First-principles data

[HSEsol] chalcopyrite silver indium telluride, +0.5% biaxial strain in the (100) plane: theoretical E_g (direct) = 0.867 eV [experimental value: unstrained AgInTe2 (I-42d): smallest direct gap 1.12 eV (300 K, absorption)]